DFT results

[DFT (LDA)] SrPtWO6 (P312): min. optical phonon freq. at Γ (imag. as negative) = 95.69 cm⁻¹, average high-frequency dielectric constant = 5.309, zero-frequency electronic refractive index (directional average) = 2.304
[DFT-PBEsol] tetragonal WMoPt2 (I4/mmm, No. 139): min. optical phonon freq. at Γ (imag. as negative) = 88.22 cm⁻¹, 300 K lattice-scattering resistivity in the basal plane = 27.74 μΩ-cm, ρ_ph(300 K) along c = 21.57 μΩ-cm, EPC constant λ = 0.507, electronic mean free path at room temperature = 5.023 nm
[PET-OMat-S (machine-learned potential)] δ-Pd2Al3, +2% biaxial strain in the (11-20) plane: min. optical phonon freq. at Γ (imag. as negative) = 125.1 cm⁻¹
[MACE-MPA-0 (machine-learned potential)] La2PdZnAs2O2 (P-4m2), +0.8% uniaxial strain along [100]: min. optical phonon freq. at Γ (imag. as negative) = 54.53 cm⁻¹
[DFT (LDA)] NiSi2 (Fm-3m), +2.25% biaxial strain in the (110) plane: min. optical phonon freq. at Γ (imag. as negative) = 284.6 cm⁻¹
[MACE-MPA-0 (machine-learned potential)] rhombohedral In3AlAsSb3 (R3m, No. 160): min. optical phonon freq. at Γ (imag. as negative) = 30.30 cm⁻¹
[DFT (r2SCAN)] trigonal MgCd3SeTe3 (P3m1, No. 156), -0.75% uniaxial strain along [11-20]: min. optical phonon freq. at Γ (imag. as negative) = 24.61 cm⁻¹
[DFT-PBEsol] tetragonal NaCd2AlS4 (I-42m, No. 121), on the lattice of AgCd2AlS4: min. optical phonon freq. at Γ (imag. as negative) = 51.37 cm⁻¹, average high-frequency dielectric constant = 5.056, zero-frequency electronic refractive index (directional average) = 2.248, linear birefringence (e-ray index minus o-ray index) = 0.026
[MACE-MPA-0 (machine-learned potential)] Ba2TiNbO6 (Fm-3m): min. optical phonon freq. at Γ (imag. as negative) = 115.2 cm⁻¹
[DFT (r2SCAN)] CdAl4As4S (R3m), +0.5% biaxial strain in the (10-10) plane: min. optical phonon freq. at Γ (imag. as negative) = 42.05 cm⁻¹
[DFT-PBEsol] tetragonal Ta2Co (I4/mcm, No. 140): min. optical phonon freq. at Γ (imag. as negative) = 99.73 cm⁻¹
[DFT-PBEsol] tetragonal HgMg3S4 (P-4m2, No. 115): min. optical phonon freq. at Γ (imag. as negative) = 38.25 cm⁻¹, average high-frequency dielectric constant = 5.110, κ_l,avg (300 K) = 3.858 W/m-K, 300 K lattice thermal conductivity (LTC) transverse to the c axis = 5.137 W/m-K, c-axis κ_lat at room temperature = 1.298 W/m-K, directionally averaged lattice thermal conductivity at room temperature without isotope scattering = 3.954 W/m-K
[DFT-PBEsol] monoclinic Ba3Mg2As4 (C2/m, No. 12): min. optical phonon freq. at Γ (imag. as negative) = 53.79 cm⁻¹
[r2SCAN+D3(BJ)-ATM] rhombohedral cesium hexachloroantimonate(V) (CsSbCl6) (R-3, No. 148), -1.2% biaxial strain in the (0001) plane: min. optical phonon freq. at Γ (imag. as negative) = 51.42 cm⁻¹, average high-frequency dielectric constant = 3.043, zero-frequency electronic refractive index (directional average) = 1.744, linear birefringence (e-ray index minus o-ray index) = 0.017
[hybrid DFT (HSE06)] cubic MgLiCuZn (F-43m, No. 216): min. optical phonon freq. at Γ (imag. as negative) = 90.80 cm⁻¹
[r2SCAN+rVV10] hexagonal boron monophosphide (BP) (P-6m2, No. 187), -2% uniaxial strain along [1-100]: min. optical phonon freq. at Γ (imag. as negative) = 39.23 cm⁻¹
[SevenNet-l3i5 (machine-learned potential)] tetragonal TiWCu (I4mm, No. 107) (remark: doubtful: it relaxed to a cell whose proportions differ from the given one's by over 8%): min. optical phonon freq. at Γ (imag. as negative) = 145.2 cm⁻¹
[DFT (r2SCAN)] monoclinic InGa2Sb3 (C2/m, No. 12): min. optical phonon freq. at Γ (imag. as negative) = 33.88 cm⁻¹, κ_l,avg (300 K) = 10.91 W/m-K, directionally averaged lattice thermal conductivity at room temperature without isotope scattering = 11.00 W/m-K
[PET-OMAD-S+D3(BJ) (machine-learned potential)] orthorhombic In3Al2As2Bi3 (Imm2, No. 44) (remark: metallic, and in good metals electrons carry most of the heat; the lattice part leaves out scattering by electrons, so may be too high): min. optical phonon freq. at Γ (imag. as negative) = 22.89 cm⁻¹, κ_l,avg (300 K) = 2.058 W/m-K, directionally averaged lattice thermal conductivity at room temperature without isotope scattering = 2.058 W/m-K
[DFT (LDA)] tetragonal PbSiGe6 (I-4, No. 82), +3% biaxial strain in the (001) plane: min. optical phonon freq. at Γ (imag. as negative) = 65.30 cm⁻¹
[DFT-PBEsol] tetragonal V2Mn (I4/mmm, No. 139): min. optical phonon freq. at Γ (imag. as negative) = 228.9 cm⁻¹
[DFT-PBEsol] BaSrO4 (Cmmm): min. optical phonon freq. at Γ (imag. as negative) = -128.8 cm⁻¹, average high-frequency dielectric constant = 3.531, zero-frequency electronic refractive index (directional average) = 1.879
[DFT-PBEsol] Mg2BC2 (I4/mmm): min. optical phonon freq. at Γ (imag. as negative) = 221.7 cm⁻¹
[PET-OMat-S (machine-learned potential)] trigonal Mg2BeCd3Te6 (P3m1, No. 156): min. optical phonon freq. at Γ (imag. as negative) = 20.21 cm⁻¹, κ_l,avg (300 K) = 2.224 W/m-K, 300 K lattice thermal conductivity (LTC) transverse to the c axis = 2.292 W/m-K, c-axis κ_lat at room temperature = 2.088 W/m-K, directionally averaged lattice thermal conductivity at room temperature without isotope scattering = 2.257 W/m-K